First-principles data

When the MgB2(0001)/Cu2HgSiTe4(103) interface is calculated with r²SCAN+rVV10 (remark: this method failed a lab check: work of separation), the work of separation is 1.48 J m⁻².
We ran r²SCAN+rVV10 on the Ni2Si(001)/B6O(01-12) interface (remark: this method failed a lab check: work of separation) and found that its work of separation is 3.15 J m⁻².